Computed values

We ran HSE06 on r2SCAN geometries on an In atom (neighbours O at 2.05, 2.10, 2.13, 2.15 and 2.27 Å; nearest metal In at 3.15 Å; 4.4 Å from the defect) at an O vacancy (charge +1; the missing O was bonded to 3 In; nearest metals In at 1.9 Å, In at 2.0 Å, In at 2.9 Å, In at 3.6 Å and In at 3.7 Å) in amorphous form of In2O3 (remark: not checked against measurements; a learned potential made the glass; it may ionize in a larger cell; this method's Ga and In couplings were 30 to 70% too small in two measured radicals; the isotropic part lacks core polarization; this form is never the stable one in HSE06) and found that its isotropic ¹¹⁵In hyperfine coupling is 126 MHz, its principal ¹¹⁵In hyperfine value (smallest in size) is 122 MHz, its principal ¹¹⁵In hyperfine value (middle in size) is 122 MHz and its principal ¹¹⁵In hyperfine value (largest in size) is 133 MHz. When a neutral Co atom interacting with a neutral Cu atom in vacuum (lowest electronic state found, relative to the separate atoms) is calculated with scalar-relativistic MP2 (remark: not checked against measurements), the interaction energy (1.6 Å apart) is 3.274 eV, the interaction energy (1.8 Å apart) is -0.094 eV and the interaction energy (2 Å apart) is -1.424 eV. We ran HSE06 on r2SCAN geometries on an O atom (neighbours Ga at 1.85 Å (which has 4 O), Ga at 1.87 Å (4 O), In at 2.25 Å (3 O); 2.93 Å from the defect) at an O vacancy holding one H (charge 0; as H on metal; the missing O was bonded to 2 In and 1 Zn; nearest metals In at 1.8 Å, In at 2.0 Å, In at 2.6 Å, Ga at 3.2 Å and Ga at 3.3 Å) in amorphous InGaZnO4 quenched at 270 K/ps (remark: a learned potential made the glass; this form is never the stable one in HSE06) and found that its net s spin on the atom (in its PAW sphere) is 0.008 electrons and its net p spin on the atom (in its PAW sphere) is 0.053 electrons. When O⁻ production by DEA to gas-phase In(O)H with InH as the neutral fragment is calculated with r2SCAN-D4//ωB97X-D3(BJ) (remark: not checked against measurements), the thermochemical threshold energy at 0 K is 2.10 eV. We ran RPBE//rev-vdW-DF2 on adsorbed SiH2F on Ni/Si-terminated NiSi(111) (remark: the same calculation in rev-vdW-DF2 missed its lab check) and found that its formation energy (against HF(g), SiH4(g) and H2(g)) is -1.48 eV. We ran DD-PBE0 on HSE06 geometries on B on Si's site next to a vacancy of Si in diamond cubic Si in Fd-3m (charge -1, spin 1, about C3v symmetry, nucleus: Si with 4 Si at 2.36 to 2.37 Å, 2.37 Å from the atom with the most spin, mean of 6 alike) and found that its net spin on the atom (in its Voronoi cell) is 0.048 electrons. When ZrO2:Gd (Pca2₁, 6.25% cation-site substitution, 1.56% of O sites vacant for charge balance) ((111) film at 0% biaxial strain, one quasi-random Zr30Gd2O63 cell) is calculated with r2SCAN+rVV10, the density is 6.114 g/cm³ and the effective polar phonon frequency is 287 cm-1. We ran harmonic transition-state theory on RPBE//rev-vdW-DF2 on the reaction CH3Cl* → CH3* + Cl* on Al-terminated Al3Ti(110) and found that its log10 of the forward rate constant in s⁻¹ (200 °C) is 3.5, its log10 of the forward rate constant in s⁻¹ (300 °C) is 5.1, its log10 of the forward rate constant in s⁻¹ (400 °C) is 6.2, its log10 of the backward rate constant in s⁻¹ (300 °C, per site at unit coverages) is -7.0 and its log10 of the reaction probability per collision from the gas (300 °C) is -10.1. We ran r2SCAN+rVV10 on one Fe atom on a free-standing h-BN sheet, one layer thick, with a 21.8° grain boundary built from 5-7 dislocation cores with B-B bonds (at the transition state for passing through) and found that its deformation energy of the sheet is 4.85 eV. We ran DFT (r2SCAN) on 1/6[11-2](111) slip in C in Fd-3m, cubic (in the glide set, with 10×10²⁰ free electrons per cm³) (remark: not checked against measurements) and found that its unstable stacking fault energy (relaxed only along the normal) is 5181 mJ/m², its fraction of the slip at the energy's maximum (relaxed only along the normal) is 0.5, its greatest restoring stress (relaxed only along the normal) is 131.04 GPa and its fault energy after the whole slip (relaxed only along the normal) is 340 mJ/m². When loss of NO⁺ from gaseous Co(CO)(NO)⁺ to leave neutral Co(CO) is calculated with ωB97M-V//ωB97X-D3(BJ) (remark: not checked against measurements; spin-contaminated), the dissociation energy at 0 K is 4.04 eV. We ran r2SCAN on HSE06 geometries on the V(O)–Y(Hf) center in m-HfO2 (charge 0, spin 1/2, on the O site with 3 Hf at a mean 2.08 Å, about C1 symmetry) and found that its net spin on all the Hf atoms is 0.52 electrons, its net spin on all the O atoms is 0.32 electrons and its net spin on all the Y atoms is 0.16 electrons. We ran DFT (r2SCAN) on a Ga atom (bonded to 4 O; 3.54 Å from the defect) at an O vacancy holding one H (charge +1; as H on metal; the missing O was bonded to 3 Ga; nearest metals Ga at 1.7 Å, Ga at 1.8 Å, Ga at 2.2 Å, Ga at 3.5 Å and Ga at 3.5 Å) in amorphous GaZnO_x (Ga/Zn = 5/1) (remark: such values missed their lab check; a learned potential made the glass) and found that its quadrupole coupling C_Q of ⁷¹Ga is -19.1 MHz and its field-gradient asymmetry η is 0.61. When an O atom (bonded to 2 In and 2 Zn at 1.93 to 2.22 Å) in amorphous multicomponent oxide with In, Ga and Zn cations in a mole ratio of 2:1:2 (defect-free, quenched sample 3) is calculated with DFT (r2SCAN) (remark: such values missed their lab check; a learned potential made the glass), the quadrupole coupling C_Q of ¹⁷O is -1.45 MHz and the field-gradient asymmetry η is 0.59. We ran hybrid DFT (HSE06) on missing O atom with S added, near the boundary of amorphous HfO2 on amorphous In3GaZn2O8 (0.1 Å into the amorphous HfO2 from interface 1) (remark: one site in one model; this method missed its lab check) and found that its isotropic S-33 hyperfine coupling of the atom with the most spin (charge state +3) is 43.5 MHz. When the gas-phase dissociative ionization e⁻ + Si(nPr)Cl2 → Si(nPr)Cl + Cl⁺ + 2 e⁻ is calculated with ωB97M-V//ωB97X-D3(BJ) (remark: not checked against measurements), the thermochemical threshold energy at 0 K is 16.28 eV.